First-principles data

Q: What does PBEsol give for In replacing B in cubic BAs (charge state q = 0) (remark: from a small supercell, whose images affect the defect strongly)?
A: The indium–arsenic distance for the 4 closest arsenic neighbors is 2.40 angstrom and the radial force constant k_r between In and each of its 4 nearest As neighbours is 12.8 eV/Å².